With mBEEF, we obtain for Sn$_{2}$GeC (P$\bar{6}$m2) (remark: doubtful: it includes the strain energy of another functional's geometry) a heat of formation of 0.7 eV/atom.
Calculations on Cd$_{4}$Zn$_{4}$Se$_{7}$Te (Pmm2) with DFT-LDA (remark: doubtful: it includes the strain energy of another functional's geometry) yield a heat of formation of -0.5 eV/atom.
Calculations on cubic Laves phase TiCr$_{2}$ with MACE-MPA-0 (machine-learned potential) yield a heat of formation of -0.1 eV/atom.
Calculations on SnO$_{2}$ (tin(IV) oxide) (Pbca) with r2SCAN meta-GGA yield a heat of formation of -1.8 eV/atom. In the lab, SnO2 (tetragonal, P42/mnm) shows a formation enthalpy of -580.7 kJ/mol (298 K).
Calculations on Rb$_{3}$MnCl$_{5}$ (I4/mcm) with r2SCAN+rVV10 yield a heat of formation of -2.1 eV/atom.
With PET-MAD-S 1.6 (machine-learned potential), we obtain for TcCuF$_{6}$ (R$\bar{3}$) a heat of formation of -2.0 eV/atom.
With GGA-PBEsol, we obtain for Mo$_{2}$Ni$_{3}$Au$_{3}$ (Pmmn) a heat of formation of 0.2 eV/atom.
Calculations on ordered HgSe$_{0.125}$Te$_{0.875}$ (Fmm2) with MACE-MPA-0 (machine-learned potential) yield a heat of formation of -0.2 eV/atom.
With GGA-PBEsol, we obtain for Mn$_{2}$CoPb$_{3}$ (Cmmm) a heat of formation of 0.3 eV/atom.
Calculations on AlScPt$_{2}$Ga$_{2}$ (P$\bar{3}$m1) with HSE06 hybrid DFT (remark: doubtful: it includes the strain energy of another functional's geometry) yield a heat of formation of -0.9 eV/atom.
With r2SCAN+D3(BJ), we obtain for Mo$_{2}$V$_{2}$STe$_{7}$ (P3m1) a heat of formation of -0.4 eV/atom.
Calculations on La$_{3}$Ni$_{2}$Sn$_{7}$ (Cmmm) with r2SCAN meta-GGA (remark: doubtful: it includes the strain energy of another functional's geometry) yield a heat of formation of -0.7 eV/atom.